{"compound": "Zn3Hg3Se4Te2", "space_group": "Cm, no. 8", "method": "Stillinger-Weber (force field)", "mean atomic volume [A^3/atom]": 27.2}
{"compound": "In2B2As3Sb", "space_group": "Cm, no. 8", "method": "PBEsol", "mean atomic volume [A^3/atom]": 21.0}
{"compound": "Ti4ZrHf3As4", "space_group": "Amm2, no. 38", "method": "r2SCAN", "mean atomic volume [A^3/atom]": 17.3}
{"compound": "Hf3Sc2YC5N", "space_group": "P1, no. 1", "method": "PBEsol", "mean atomic volume [A^3/atom]": 12.6}
{"compound": "H4NI phase III", "method": "LDA", "mean atomic volume [A^3/atom]": 12.1}
{"compound": "SnCd3K2P4", "space_group": "Cm, no. 8", "method": "r2SCAN", "mean atomic volume [A^3/atom]": 26.1}
{"compound": "Al2Nb3C", "space_group": "P4_132, no. 213", "method": "r2SCAN", "mean atomic volume [A^3/atom]": 14.9}
{"compound": "CdSn2Te3", "space_group": "I4/mmm", "method": "PET-MAD-S 1.6 (machine-learned potential)", "mean atomic volume [A^3/atom]": 31.0}